Relaxed structures from a DFT study of H2 adsorbed on Ru/Si-terminated CsCl-type RuSi(110) precovered with 8.2 Cl per nm²

They can include metastable forms and reference structures, such as a clean host or a free molecule. Learned potentials proposed many of the starting structures, and made any amorphous part.

A slab (Cl8H2Ru32Si32), relaxed in rev-vdW-DF2 with the first 32 atoms held:
74
Lattice="10.1525 0 0 -3.3842 9.5719 0 0 0 25" pbc="T T F"
Ru 0.846 1.196 6
Si 3.384 1.196 6
Ru 5.922 1.196 6
Si 8.46 1.196 6
Si 0 3.59 6
Ru 2.538 3.59 6
Si 5.076 3.59 6
Ru 7.614 3.59 6
Ru -0.846 5.982 6
Si 1.692 5.982 6
Ru 4.23 5.982 6
Si 6.768 5.982 6
Si -1.692 8.375 6
Ru 0.846 8.375 6
Si 3.384 8.375 6
Ru 5.922 8.375 6
Si 0 0 8.072
Ru 2.538 0 8.072
Si 5.076 0 8.072
Ru 7.614 0 8.072
Ru -0.846 2.393 8.072
Si 1.692 2.393 8.072
Ru 4.23 2.393 8.072
Si 6.768 2.393 8.072
Si -1.692 4.786 8.072
Ru 0.846 4.786 8.072
Si 3.384 4.786 8.072
Ru 5.922 4.786 8.072
Ru -2.538 7.179 8.072
Si 0 7.179 8.072
Ru 2.538 7.179 8.072
Si 5.076 7.179 8.072
Ru 5.912 1.192 10.025
Ru 7.63 3.569 10.04
Ru -0.829 5.975 10.031
Ru 0.85 8.383 10.022
Si 3.375 1.205 10.127
Ru 0.776 1.255 10.114
Ru 2.501 3.624 10.077
Ru 4.255 5.966 10.098
Si 3.377 8.375 10.118
Ru 5.975 8.361 10.108
Si 8.427 1.233 10.208
Si 5.127 3.581 10.191
Si 1.64 5.993 10.23
Si -1.661 8.311 10.199
Si -0.046 3.634 10.253
Si 6.849 5.931 10.258
Ru 2.556 0.017 12.049
Si 5.053 0.012 12.077
Ru 4.219 2.372 12.055
Si 5.164 7.115 12.144
Ru 2.536 7.246 12.083
Ru 4.183 9.547 12.072
Si 1.652 2.415 12.233
Ru 5.941 4.696 12.172
Ru -2.431 7.168 12.185
Si 10.125 0.015 12.286
Ru 9.25 2.417 12.325
Ru 0.856 4.784 12.259
Si 3.359 4.806 12.3
Si 6.728 2.293 12.82
Si 0.087 7.274 12.849
Si 8.354 4.821 12.959
H -0.36 2.585 14.029
H 9.131 2.037 14.062
Cl 4.02 7.871 14.093
Cl 2.6 1.662 14.162
Cl 4.477 4.699 14.265
Cl -3.015 8.593 14.29
Cl 1.159 4.605 14.604
Cl 6.429 1.879 14.886
Cl 0.273 7.781 14.888
Cl 8.082 4.965 15.04

A slab (Cl8H2Ru32Si32), relaxed in rev-vdW-DF2 with the first 32 atoms held:
74
Lattice="10.1525 0 0 -3.3842 9.5719 0 0 0 25" pbc="T T F"
Ru 0.846 1.196 6
Si 3.384 1.196 6
Ru 5.922 1.196 6
Si 8.46 1.196 6
Si 0 3.59 6
Ru 2.538 3.59 6
Si 5.076 3.59 6
Ru 7.614 3.59 6
Ru -0.846 5.982 6
Si 1.692 5.982 6
Ru 4.23 5.982 6
Si 6.768 5.982 6
Si -1.692 8.375 6
Ru 0.846 8.375 6
Si 3.384 8.375 6
Ru 5.922 8.375 6
Si 0 0 8.072
Ru 2.538 0 8.072
Si 5.076 0 8.072
Ru 7.614 0 8.072
Ru -0.846 2.393 8.072
Si 1.692 2.393 8.072
Ru 4.23 2.393 8.072
Si 6.768 2.393 8.072
Si -1.692 4.786 8.072
Ru 0.846 4.786 8.072
Si 3.384 4.786 8.072
Ru 5.922 4.786 8.072
Ru -2.538 7.179 8.072
Si 0 7.179 8.072
Ru 2.538 7.179 8.072
Si 5.076 7.179 8.072
Ru 5.927 1.191 10.035
Ru 0.838 8.393 10.026
Ru 0.803 1.235 10.104
Si 3.392 1.226 10.134
Ru 2.507 3.629 10.106
Ru 7.63 3.6 10.091
Ru -0.849 5.955 10.054
Si 3.37 8.362 10.113
Ru 5.964 8.361 10.106
Si 8.419 1.204 10.2
Si -0.017 3.595 10.194
Si 5.147 3.584 10.21
Ru 4.294 5.923 10.172
Si 1.604 6.014 10.209
Si 6.819 5.969 10.228
Si -1.645 8.36 10.196
Si 5.037 0.022 12.097
Ru 2.591 0.073 12.075
Ru 4.301 2.413 12.069
Ru -2.4 7.22 12.146
Ru 2.479 7.247 12.086
Ru 4.174 9.485 12.077
Ru 0.789 4.78 12.236
Si 3.211 4.844 12.163
Si 5.157 7.137 12.173
Si 10.106 0.013 12.265
Si 1.633 2.424 12.281
Ru 9.249 2.358 12.251
Si -1.677 4.783 12.285
Ru 6.013 4.793 12.319
Si 6.712 2.159 12.796
Si 0.121 7.376 12.9
H -0.505 2.037 13.944
H 9.047 2.666 13.981
Cl 4.222 4.473 14.102
Cl 3.938 7.75 14.123
Cl 2.366 1.583 14.227
Cl 7.057 8.572 14.27
Cl 7.472 5.03 14.361
Cl 0.916 4.614 14.599
Cl 6.464 1.832 14.889
Cl 0.176 7.766 14.966

A slab (Cl8H2Ru32Si32), relaxed in rev-vdW-DF2 with the first 32 atoms held:
74
Lattice="10.1525 0 0 -3.3842 9.5719 0 0 0 25" pbc="T T F"
Ru 0.846 1.196 6
Si 3.384 1.196 6
Ru 5.922 1.196 6
Si 8.46 1.196 6
Si 0 3.59 6
Ru 2.538 3.59 6
Si 5.076 3.59 6
Ru 7.614 3.59 6
Ru -0.846 5.982 6
Si 1.692 5.982 6
Ru 4.23 5.982 6
Si 6.768 5.982 6
Si -1.692 8.375 6
Ru 0.846 8.375 6
Si 3.384 8.375 6
Ru 5.922 8.375 6
Si 0 0 8.072
Ru 2.538 0 8.072
Si 5.076 0 8.072
Ru 7.614 0 8.072
Ru -0.846 2.393 8.072
Si 1.692 2.393 8.072
Ru 4.23 2.393 8.072
Si 6.768 2.393 8.072
Si -1.692 4.786 8.072
Ru 0.846 4.786 8.072
Si 3.384 4.786 8.072
Ru 5.922 4.786 8.072
Ru -2.538 7.179 8.072
Si 0 7.179 8.072
Ru 2.538 7.179 8.072
Si 5.076 7.179 8.072
Ru 5.925 1.217 10.039
Ru 5.941 8.385 10.039
Ru 0.867 1.204 10.081
Si 8.438 1.164 10.13
Ru 2.514 3.596 10.087
Ru 7.615 3.611 10.081
Ru -0.832 5.961 10.087
Ru 4.18 5.998 10.056
Ru 0.877 8.334 10.056
Si 3.439 1.21 10.199
Si -0.005 3.583 10.201
Si 5.061 3.645 10.174
Si 1.681 5.967 10.215
Si 6.763 6.039 10.199
Si -1.635 8.379 10.175
Si 3.367 8.35 10.243
Ru 2.689 0.03 12.097
Ru 9.226 2.278 12.092
Si 6.71 2.372 12.084
Ru 4.309 2.46 12.134
Ru 5.9 4.939 12.096
Ru -2.501 7.276 12.134
Si 6.769 9.51 12.085
Ru 4.22 9.557 12.146
Ru 0.809 4.733 12.217
Si 1.606 2.342 12.336
Si 8.442 4.687 12.336
Ru 2.506 7.133 12.333
Si 3.428 4.812 12.409
Si 0.011 7.228 12.409
Si 5.112 0.05 12.872
Si 5.11 7.228 12.872
H 2.182 6.659 14.033
H 2.659 7.367 14.095
Cl 1.822 1.202 14.261
Cl 8.471 1.211 14.257
Cl 3.914 3.726 14.338
Cl 7.294 4.512 14.26
Cl -1.174 7.326 14.337
Cl 0.726 4.617 14.578
Cl 5.13 0.192 14.977
Cl 5.239 7.293 14.977

A slab (Cl8H2Ru32Si32), relaxed in rev-vdW-DF2 with the first 32 atoms held:
74
Lattice="10.1525 0 0 -3.3842 9.5719 0 0 0 25" pbc="T T F"
Ru 0.846 1.196 6
Si 3.384 1.196 6
Ru 5.922 1.196 6
Si 8.46 1.196 6
Si 0 3.59 6
Ru 2.538 3.59 6
Si 5.076 3.59 6
Ru 7.614 3.59 6
Ru -0.846 5.982 6
Si 1.692 5.982 6
Ru 4.23 5.982 6
Si 6.768 5.982 6
Si -1.692 8.375 6
Ru 0.846 8.375 6
Si 3.384 8.375 6
Ru 5.922 8.375 6
Si 0 0 8.072
Ru 2.538 0 8.072
Si 5.076 0 8.072
Ru 7.614 0 8.072
Ru -0.846 2.393 8.072
Si 1.692 2.393 8.072
Ru 4.23 2.393 8.072
Si 6.768 2.393 8.072
Si -1.692 4.786 8.072
Ru 0.846 4.786 8.072
Si 3.384 4.786 8.072
Ru 5.922 4.786 8.072
Ru -2.538 7.179 8.072
Si 0 7.179 8.072
Ru 2.538 7.179 8.072
Si 5.076 7.179 8.072
Ru 5.933 1.222 10.023
Ru 0.844 8.356 10.02
Ru 2.51 3.588 10.062
Ru 7.616 3.611 10.123
Ru -0.864 5.98 10.095
Ru 4.268 6.006 10.051
Ru 5.975 8.378 10.087
Ru 0.806 1.237 10.189
Si 3.397 1.156 10.159
Si 8.469 1.221 10.16
Si 0.004 3.629 10.237
Si 5.009 3.59 10.171
Si 1.72 6.003 10.201
Si 6.764 5.981 10.18
Si -1.645 8.339 10.195
Si 3.367 8.403 10.167
Ru 7.612 0.084 12.049
Ru 4.204 2.312 12.097
Si 6.675 2.358 12.097
Ru 2.563 7.281 12.107
Si -3.291 9.421 12.14
Ru -0.746 9.527 12.133
Ru 9.263 2.464 12.233
Ru 5.843 4.77 12.183
Ru 0.951 4.852 12.162
Ru 7.604 7.123 12.21
Si 1.663 2.47 12.28
Si -1.693 4.802 12.26
Si 5.058 7.105 12.309
Si 0.04 7.247 12.493
Si 3.378 4.633 12.723
Si 1.733 9.557 12.732
H 6.243 4.344 13.861
H 5.829 5.099 13.925
Cl 9.319 0.586 14.035
Cl 2.201 1.318 14.2
Cl 8.658 3.734 14.321
Cl 4.054 7.409 14.283
Cl 0.566 6.223 14.388
Cl 7.514 7.204 14.583
Cl 5.307 0.378 14.814
Cl 3.371 4.287 14.83

A slab (Cl8H2Ru32Si32), relaxed in rev-vdW-DF2 with the first 32 atoms held:
74
Lattice="10.1525 0 0 -3.3842 9.5719 0 0 0 25" pbc="T T F"
Ru 0.846 1.196 6
Si 3.384 1.196 6
Ru 5.922 1.196 6
Si 8.46 1.196 6
Si 0 3.59 6
Ru 2.538 3.59 6
Si 5.076 3.59 6
Ru 7.614 3.59 6
Ru -0.846 5.982 6
Si 1.692 5.982 6
Ru 4.23 5.982 6
Si 6.768 5.982 6
Si -1.692 8.375 6
Ru 0.846 8.375 6
Si 3.384 8.375 6
Ru 5.922 8.375 6
Si 0 0 8.072
Ru 2.538 0 8.072
Si 5.076 0 8.072
Ru 7.614 0 8.072
Ru -0.846 2.393 8.072
Si 1.692 2.393 8.072
Ru 4.23 2.393 8.072
Si 6.768 2.393 8.072
Si -1.692 4.786 8.072
Ru 0.846 4.786 8.072
Si 3.384 4.786 8.072
Ru 5.922 4.786 8.072
Ru -2.538 7.179 8.072
Si 0 7.179 8.072
Ru 2.538 7.179 8.072
Si 5.076 7.179 8.072
Ru 0.906 1.221 10.043
Ru 5.925 1.262 10.043
Ru 7.674 3.614 10.042
Ru 2.541 3.654 10.043
Ru -0.843 6.048 10.043
Ru 4.29 6.007 10.042
Ru 0.906 8.4 10.043
Ru 5.926 8.441 10.043
Si 3.384 1.182 10.192
Si 8.446 1.191 10.192
Si -0.001 3.575 10.192
Si 5.062 3.584 10.193
Si 1.678 5.976 10.192
Si 6.768 5.968 10.193
Si -1.706 8.37 10.193
Si 3.384 8.361 10.192
Ru 7.432 0.057 12.132
Ru -0.734 2.242 12.13
Ru 4.049 2.452 12.131
Ru 6.037 4.635 12.131
Ru 0.665 4.843 12.132
Ru 2.653 7.027 12.13
Ru 7.435 7.237 12.133
Ru -0.73 9.422 12.13
Si 1.608 2.043 12.517
Si 6.463 2.198 12.52
Si 8.378 4.434 12.521
Si 3.079 4.592 12.521
Si 4.995 6.826 12.521
Si -0.303 6.986 12.517
Si 1.61 9.217 12.521
Si 6.463 9.377 12.517
Cl 1.963 0.85 14.428
Cl 5.217 2.132 14.432
Cl 8.737 3.239 14.433
Cl 1.834 4.529 14.434
Cl 5.352 5.627 14.433
Cl -1.548 6.924 14.434
Cl 1.974 8.015 14.43
Cl 5.219 9.316 14.432
H 0.243 9.131 17.05
H 3.988 0.148 17.346

A slab (Cl8H2Ru32Si32), relaxed in rev-vdW-DF2 with the first 32 atoms held:
74
Lattice="10.1525 0 0 -3.3842 9.5719 0 0 0 25" pbc="T T F"
Ru 0.846 1.196 6
Si 3.384 1.196 6
Ru 5.922 1.196 6
Si 8.46 1.196 6
Si 0 3.59 6
Ru 2.538 3.59 6
Si 5.076 3.59 6
Ru 7.614 3.59 6
Ru -0.846 5.982 6
Si 1.692 5.982 6
Ru 4.23 5.982 6
Si 6.768 5.982 6
Si -1.692 8.375 6
Ru 0.846 8.375 6
Si 3.384 8.375 6
Ru 5.922 8.375 6
Si 0 0 8.072
Ru 2.538 0 8.072
Si 5.076 0 8.072
Ru 7.614 0 8.072
Ru -0.846 2.393 8.072
Si 1.692 2.393 8.072
Ru 4.23 2.393 8.072
Si 6.768 2.393 8.072
Si -1.692 4.786 8.072
Ru 0.846 4.786 8.072
Si 3.384 4.786 8.072
Ru 5.922 4.786 8.072
Ru -2.538 7.179 8.072
Si 0 7.179 8.072
Ru 2.538 7.179 8.072
Si 5.076 7.179 8.072
Ru 5.917 1.188 9.987
Ru 7.637 3.621 10.028
Ru 0.819 8.338 10.049
Ru 0.884 1.208 10.114
Ru 2.522 3.635 10.101
Ru -0.848 5.98 10.113
Ru 4.228 6.022 10.115
Ru 5.971 8.375 10.101
Si 3.429 1.166 10.199
Si 8.418 1.217 10.155
Si -0.009 3.59 10.2
Si 5.11 3.556 10.155
Si 1.676 6.01 10.21
Si 6.772 5.974 10.2
Si -1.662 8.37 10.211
Si 3.341 8.408 10.199
Ru 7.572 0.076 12.083
Ru 4.316 2.378 12.082
Ru 9.24 2.366 12.097
Ru 5.919 4.714 12.097
Ru 2.626 0.019 12.165
Si 8.395 4.695 12.183
Ru 0.816 4.793 12.215
Si 3.274 4.816 12.183
Ru -2.522 7.153 12.215
Si 0.063 7.269 12.218
Ru 2.526 7.27 12.165
Si -3.322 9.479 12.185
Si 1.665 2.432 12.282
Si 5.122 7.167 12.282
Si 6.767 2.392 12.76
Si 5.128 0.074 12.882
Cl 9.243 0.535 14.099
Cl 4.193 4.112 14.092
Cl 2.083 1.425 14.249
Cl 4.032 7.224 14.25
Cl 0.717 4.829 14.561
Cl -2.451 7.069 14.56
Cl 7.016 2.748 14.838
Cl 1.658 9.523 14.981
H 4.072 2.44 16.979
H 3.541 2.918 17.212

A slab (Cl8Ru32Si32), relaxed in rev-vdW-DF2 with the first 32 atoms held:
72
Lattice="10.1525 0 0 -3.3842 9.5719 0 0 0 25" pbc="T T F"
Ru 0.846 1.196 6
Si 3.384 1.196 6
Ru 5.922 1.196 6
Si 8.46 1.196 6
Si 0 3.59 6
Ru 2.538 3.59 6
Si 5.076 3.59 6
Ru 7.614 3.59 6
Ru -0.846 5.982 6
Si 1.692 5.982 6
Ru 4.23 5.982 6
Si 6.768 5.982 6
Si -1.692 8.375 6
Ru 0.846 8.375 6
Si 3.384 8.375 6
Ru 5.922 8.375 6
Si 0 0 8.072
Ru 2.538 0 8.072
Si 5.076 0 8.072
Ru 7.614 0 8.072
Ru -0.846 2.393 8.072
Si 1.692 2.393 8.072
Ru 4.23 2.393 8.072
Si 6.768 2.393 8.072
Si -1.692 4.786 8.072
Ru 0.846 4.786 8.072
Si 3.384 4.786 8.072
Ru 5.922 4.786 8.072
Ru -2.538 7.179 8.072
Si 0 7.179 8.072
Ru 2.538 7.179 8.072
Si 5.076 7.179 8.072
Ru 5.933 1.228 10.032
Ru 4.224 5.994 10.034
Ru 0.858 8.373 10.034
Ru 5.949 8.397 10.032
Ru 0.872 1.222 10.084
Si 8.441 1.169 10.128
Ru 2.52 3.62 10.098
Ru 7.63 3.622 10.084
Ru -0.811 5.976 10.099
Si 3.427 1.201 10.199
Si 0 3.589 10.223
Si 5.053 3.624 10.174
Si 1.699 5.992 10.234
Si 6.758 6.024 10.199
Si 3.348 8.325 10.223
Si -1.651 8.365 10.174
Ru 9.221 2.272 12.107
Ru 4.305 2.412 12.141
Si 6.707 2.356 12.084
Ru 5.879 4.894 12.091
Ru -2.546 7.256 12.141
Ru 4.215 9.55 12.121
Si 6.754 9.501 12.084
Ru -0.731 9.567 12.092
Ru 2.515 7.145 12.211
Ru 0.809 4.733 12.251
Si 1.594 2.306 12.364
Si 8.412 4.664 12.363
Si 3.375 4.751 12.437
Si -0.03 7.157 12.437
Si 5.053 7.182 12.798
Si 1.703 9.552 12.798
Cl 1.807 1.147 14.282
Cl 8.43 1.153 14.255
Cl 3.906 3.631 14.344
Cl 7.247 4.479 14.282
Cl -1.262 7.287 14.344
Cl 0.737 4.633 14.602
Cl 4.818 7.159 14.891
Cl 1.76 9.322 14.891
